Calculated properties

bare TiN(100), RuO4 adsorbed on a full inhibitor layer of benzotriazole (bound by benzotriazole → C6H4N3* + ½ H2; 5.0 per nm²), less one molecule per cell,, 1.78 nm² cell
functional: transition-state theory on r2SCAN+rVV10
remark: not checked against measurements; it binds more strongly between the inhibitors; the adsorbed precursor is ionized, so this holds only at about one per cell; with estimated vibrations
Arrhenius parameter Ea of molecular desorption at 250 °C: 0.58 eV
log10 of the pre-exponential factor for molecular desorption in s⁻¹ at 250 °C: 15.4
log10(k_des/s⁻¹) for molecular desorption at 150 °C: 8.4
log10(k_des/s⁻¹) for molecular desorption at 250 °C: 9.8
log10(k_des/s⁻¹) for molecular desorption at 350 °C: 10.7

H2 on H/Rh(111) at an H precoverage of 13.9 atoms/nm², 1.01 nm² cell
functional: optB88-vdW//rev-vdW-DF2
remark: the same calculation in rev-vdW-DF2 missed its lab check on clean surfaces
adsorption energy E_ads (negative = bound): -0.10 eV

CCHCHCO/Mo(110)
functional: rev-vdW-DF2
total net Bader charge summed over the adsorbate atoms: -2.00 e
work function shift on adsorption at 1 adsorbate per 1.12 nm²: -0.26 eV
harmonic ν_max of the adsorbate: 3061 cm⁻¹

(CH3)3CN/t-MoSi2(112), Si-terminated surface, 1.65 nm² cell
functional: rev-vdW-DF2
remark: the surface itself rearranges; at best metastable in rev-vdW-DF2; a forced packing, past saturation
Φ at 4.8 adsorbates per nm²: 4.04 eV
q_Bader per adsorbate (average, 4.8 nm⁻²): -1.33 e

amorphous In-Ga-Zn oxide (In:Ga:Zn = 1:1:4), In atom (bonded to 5 O at 2.05 to 2.24 Å), defect-free, quenched sample 1
functional: LAK on r2SCAN geometries
remark: such values missed their lab check, which had only other elements; a learned potential made the glass
quadrupole coupling constant C_Q of ¹¹⁵In: 322 MHz

PtCl2(CO)2 + HI → PtClI(CO)2 + HCl (gas-phase protonolysis)
functional: ωB97X-D3(BJ)
entropy of activation at 298 K and 1 bar (singlet pathway, from separated reactants): -139.7 J/(mol K)
ZPE correction to the singlet barrier height measured from the isolated reactants: -3.2 kJ mol⁻¹

the gas-phase dissociative ionization e⁻ + AlCl2(NEt2) → AlCl(NEt2)⁺ + Cl + 2 e⁻
functional: PBE0-D3(BJ)//ωB97X-D3(BJ)
remark: not checked against measurements
thermodynamic threshold energy at 0 K: 11.43 eV

amorphous SiO2 with 4.1 OH per nm², reaction [C2F3O2]* + MoO2Cl2 → Cl* + [C2F3O2]MoO2Cl at a full inhibitor layer of CF3COOH (bound by CF3COOH + OH* → C2O2F3* + H2O; 3.4 per nm²), less one molecule per cell,, 1.45 nm² cell
functional: optB88-vdW//r2SCAN+rVV10
remark: not checked against measurements; an unconfirmed saddle; one patch of a glass that a learned potential made; the slab has a lower form
energy of the transition state with respect to the separated reactants: 0.75 eV
activation barrier relative to the adsorbed state: 1.54 eV